Computed values

formula, case, method, remark, "electron binding energy of occupied level 8, numbered downward from the highest with degenerate levels taken together [eV]", "electron binding energy of occupied level 9, numbered downward from the highest with degenerate levels taken together [eV]", "electron binding energy of occupied level 10, numbered downward from the highest with degenerate levels taken together [eV]", "electron binding energy of occupied level 11, numbered downward from the highest with degenerate levels taken together [eV]", "electron binding energy of occupied level 12, numbered downward from the highest with degenerate levels taken together [eV]"
gaseous SnH3(iPr), name: trihydrido(isopropyl)tin, G0W0@ωB97X-D3(BJ)//ωB97X-D3(BJ), not checked against measurements, 15.6, 16.8, 19.3, 22.4, 24.8